According to LAK on r2SCAN geometries, a Ga atom (bonded to 5 O at 1.86 to 2.02 Å) (the highest in coupling of 3 such) in amorphous indium gallium oxide with an atomic In:Ga ratio of 1:5 (pristine, quenched model 7) (remark: such values missed their lab check; a learned potential made the glass) has a ⁷¹Ga quadrupole coupling C_Q (eQV_zz/h) of 13.4 MHz.
According to PBEsol, tetragonal (P42/nmc) HfO2:Ba with Ba at a cation-site fraction of 6.25% and compensating V_O at an O-site fraction of 3.12% (epitaxially strained to the (111) plane of the polar phase at +2% biaxial strain, in its own lowest-energy orientation, single Hf30Ba2O62 SQS) (remark: not checked against measurements; the tetragonal cell is distorted, and is tetragonal only on average) has a theoretical energy gap (counting any defect levels) of 4.05 eV.
At the HSE06 on r2SCAN geometries level, an additional manganese atom in the amorphous HfSiO4 matrix (in charge state 0, mean value across supercells) (remark: not checked against measurements; a learned potential made the glass; a lower path may be missing) shows an Em (10 Å, from lowest-energy site) of 2.10 eV.
According to rev-vdW-DF2, SiH2(NHtBu)2 adsorbed on bare Pd(111) (coverage 0.61 per nm², reacted: split into SiC8H20N2 (on Pd) and 2 × H (on Pd), 2 Si-H bonds opened) has a closest bonding distance of adsorbate Si to surface Pd of 2.29 Å.
At the harmonic transition-state theory on RPBE//rev-vdW-DF2 level, dissociation of adsorbed SiH3CH3 into adsorbed CH3 and SiH3 on the Si-terminated (112) surface of tetragonal MoSi2 carrying 12.1 O atoms per nm² (surface cell area 1.24 nm²) (remark: the surface itself rearranges; the layer rearranges into a higher form than its reference, and a lower one may exist; the layer has a lower arrangement that the search missed; may include a further rebuilding of the surface; only an estimate, as no saddle converged) shows a 300 °C reverse rate constant per site at unit coverages, log10(k/s⁻¹) of -5.6.
According to PBEsol, Sr-doped polar orthorhombic Hf0.5Zr0.5O2 (Pca2₁) with Sr on 6.25% of cation sites and charge-compensating vacancies on 3.12% of O sites ((001) epitaxial film, biaxial strain of 0%, alloy modelled by one Hf15Zr15Sr2O62 SQS, spatially uniform switching by oxygen transit through the metal planes, via Pbcm) (remark: the same calculation in r2SCAN+rVV10 missed its lab check; real films switch at far lower fields) has an Ec,int from the path's maximum slope, forward direction of 17.4 MV/cm and an intrinsic coercive field for backward switching, from the steepest slope of the energy path of 17.7 MV/cm.
According to HSE06, the silicon–silicon complex (Si_B–Si_B) in cubic BAs (global-minimum configuration found for each charge state) (remark: not checked against measurements) has a P_min (q = 0), lowest principal value of the elastic dipole tensor Pij (P > 0 for expansion) of 14.8 eV, a P2 (q = 0), elastic dipole tensor eigenvalue with P1 ≤ P2 ≤ P3 (positive for expansion) of 26.6 eV and a largest principal value of the elastic dipole tensor in charge state 0 (positive for lattice expansion) of 28.5 eV.
At the rev-vdW-DF2 level, Au_6 cluster on the hydroxylated (-111) surface of monoclinic HfO2 with 2.3 nm⁻² terminal OH and 2.3 nm⁻² bridging OH (lowest-energy structure found, unreacted with the surface) (remark: the same calculation in r2SCAN+rVV10 missed its lab check; rests on an intact structure that is metastable against reacting with the surface; the flat form isn't level) shows a binding energy per atom relative to isolated adatoms (positive = bound) of 1.39 eV, an E_detach (one atom to an isolated adatom) of 2.01 eV, a formation energy per metal atom (reference: bulk metal) of 1.00 eV, an Eb = (E_slab + n E_atom − E_cluster/slab)/n of 2.37 eV, a fragmentation energy into adsorbed clusters of 4 and 2 atoms of 0.43 eV and a fragmentation energy into adsorbed clusters of 3 and 3 atoms of 2.16 eV.
At the r2SCAN+rVV10 level, the reaction CH3(g) + H* → CH4(g) (abstraction by a radical) at a surface Sn atom next to Ge on Ge(001)-(2×1):H (2.56 nm² surface cell) (remark: not checked against measurements) shows an energy of reaction between isolated reactants and isolated products of -1.84 eV, an E_rxn with the gaseous product still adsorbed, relative to the separated reactants of -1.98 eV and a desorption energy E_des (gaseous product) of 0.14 eV.
According to HSE06, antimony at a substitutional site in cubic C [Fd-3m] (charge 0, spin 1/2, about C3v symmetry, nucleus: C with 4 C at 1.53 to 1.57 Å, 2.97 Å from the atom with the most spin, mean of 3 alike) (remark: the cell is far too small for this state) has an isotropic ¹³C hyperfine coupling constant of 40.3 MHz, a b(¹³C) (where A∥ = a + 2b) of 0.90 MHz, a spin density integrated over the atom's Voronoi cell of 0.013 electrons, a l = 0 projected spin population in the atom's PAW sphere of 0.005 electrons and a l = 1 component of the spin population in the atom's PAW sphere of 0.003 electrons.
According to HSE06, the germanium–fluorine complex (Ge_La–F_O) in hexagonal La2O3 (charge +1, spin 1/2, on the O site with 6 La at a mean 2.73 Å, about Cs symmetry, nucleus: La with 6 O at 2.33 to 2.69 Å and 1 F at 2.69 Å, 3.97 Å from the atom with the most spin, mean of 2 alike) (remark: this charge is never the stable one; the isotropic part lacks core polarization) has a principal ¹³⁹La hyperfine coupling of smallest magnitude of 13.3 MHz, an intermediate-magnitude principal value of the ¹³⁹La hyperfine tensor of 13.6 MHz and a largest-magnitude principal value of the ¹³⁹La hyperfine tensor of 18.5 MHz.
According to PBE0-D3(BJ)//ωB97X-D3(BJ), the gas-phase dissociative electron attachment e⁻ + V(O)Et3 → VEt3 + O⁻ (remark: not checked against measurements) has a thermochemical reaction threshold ΔE(0 K) of 4.89 eV.
At the HISS level, an O vacancy in amorphous In-Y oxide (In:Y = 5:1) (mean over sites) (remark: a learned potential made the glass; leaves out levels buried in the valence band, so may be too shallow; some of its traps are shallow in r2SCAN, and may ionise in a larger cell) shows an Ed − EC (filled KS defect level), q = 0 of -1.35 eV.
According to r2SCAN, a Ga vacancy with added 3 H near the interface of Al2O3 on GaN(0001) (0.8 Å into the GaN from interface 1, the Ga face, (0001), of GaN against Al2O3) (remark: one site in one model; one charge is only metastable; the same calculation in HSE06 missed its lab check) has a thermodynamic charge transition level ε(+1/0) referenced to the GaN valence band maximum of -0.19 eV.
At the HISS level, interstitial O near the interface of SiO2 on the polar faces of 4H-SiC (0.3 Å into the 4H-SiC from interface 1, the Si face, (0001), of 4H-SiC against SiO2, bonded to 1 C + 1 Si at charge 0, bonded to 2 Si at charge -2, Fermi level at the VBM of 4H-SiC, against O2 molecules) (remark: one site in one model; the defect moves or rebonds away from this site; its depth differs with its charge; not checked against measurements) shows a formation energy of the defect with charge q = -2 of 4.73 eV.
At the DLPNO-CCSD(T)/CBS//B3LYP-D4 plus ωB97M-V/SMD solvation level, the reaction of Si(OH)F2-OH with HF in water that breaks the Si-O bond (3 additional explicit water molecules, 1 M etchant, associative mechanism) (remark: this method missed its lab check) shows a ΔG(INT1, adduct) at 25 °C relative to separated reactants of 18.3 kJ mol⁻¹, a Gibbs energy ΔG of the 2nd intermediate (addition complex) relative to the infinitely separated reactants at 25 °C of 12.9 kJ mol⁻¹ and a relative Gibbs energy of the post-reaction complex (25 °C, separated reactants as zero) of 11.2 kJ mol⁻¹.